Calculated properties

Ba2AuTe3 [Cmcm] by r²SCAN+rVV10 => plasma frequency 1.61 eV, √⟨v_F²⟩ 2.93 ×10⁵ m/s, interconnect figure of merit ρλ 56.3 ×10⁻¹⁶ Ω m², ħω_p,min 1.01 eV, highest plasma frequency ωp in any direction 2.35 eV, ρ × λ (best axis) 27.2 ×10⁻¹⁶ Ω m²